rhombohedral Mg2CuHgO4 (space group R3m, #160) by PBE+D3(BJ) → density 7.396 g/cm³, mean distance to the nearest neighbour 2.134 Å, lattice constant a 3.049 Å, lattice constant c 31.52 Å, mean distance from the Cu site to its 6 nearest neighbours 2.103 Å
monoclinic C3Si5 (space group Cm, #8), at a pressure of 8 GPa by LDA → density 3.310 g/cm³, mean distance to the nearest neighbour 1.821 Å, mean distance from the C site to its 4 nearest neighbours 1.722 Å
CaCdSi2O6 (space group C2/c) by r2SCAN → density 4.147 g/cm³, mean distance to the nearest neighbour 1.743 Å, lattice constant a 10.09 Å, lattice constant b 9.430 Å, lattice constant c 5.275 Å, β of the conventional cell 103.4 °
Sn3SeTe2 (space group P-3m1) by PBE → density 6.139 g/cm³, mean distance to the nearest neighbour 3.123 Å, lattice constant a 4.453 Å, lattice constant c 10.87 Å, mean distance from the Sn site to its 6 nearest neighbours 3.147 Å
In2B2PSbAs2 (space group C2) by PBE → density 5.514 g/cm³, mean distance to the nearest neighbour 2.221 Å, lattice constant a 11.65 Å, lattice constant b 5.662 Å, lattice constant c 5.678 Å, β of the conventional cell 117.0 °
tetragonal SiWO5 (space group I4mm, #107) by PBE → density 4.611 g/cm³, mean distance to the nearest neighbour 1.727 Å, lattice constant a 4.943 Å, lattice constant c 8.603 Å, mean distance from the Si site to its 5 nearest neighbours 1.717 Å
monoclinic ZnC2Se2 (space group Pc, #7) by PBEsol → density 5.438 g/cm³, mean distance to the nearest neighbour 1.814 Å, lattice constant a 5.253 Å, lattice constant b 4.405 Å, lattice constant c 6.842 Å, β of the conventional cell 107.4 °
cubic NaSi2 (space group P4132, #213) by PBEsol → density 2.038 g/cm³, mean distance to the nearest neighbour 2.613 Å, lattice constant a 6.366 Å, mean distance from the Na site to its 8 nearest neighbours 3.215 Å; vs expt.: NaSi2 (tetragonal): density 1.32 g/cm³
BaH2 (space group Fm-3m) by r2SCAN → density 3.655 g/cm³, mean distance to the nearest neighbour 2.740 Å, lattice constant a 6.327 Å, shortest distance from Ba to another atom 2.740 Å; vs expt.: BaH2 (C29, Pnma): density 4.21 g/cm³
tetragonal Pt2Cu2Al (space group I4/mmm, #139) by PBE → density 13.14 g/cm³, mean distance to the nearest neighbour 2.572 Å, lattice constant a 2.870 Å, lattice constant c 16.69 Å, mean distance from the Pt site to its 8 nearest neighbours 2.660 Å
rhombohedral Mg2Pt3Zn (space group R-3m, #166) by PBE → density 11.43 g/cm³, mean distance to the nearest neighbour 2.651 Å, lattice constant a 5.460 Å, lattice constant c 11.80 Å, mean distance from the Pt site to its 6 nearest neighbours 2.660 Å
GaGe2SbSe5 (space group P3m1) by rev-vdW-DF2 → density 5.737 g/cm³, mean distance to the nearest neighbour 2.736 Å, lattice constant a 3.937 Å, lattice constant c 15.78 Å, mean distance from the Se site to its first shell of neighbours 2.800 Å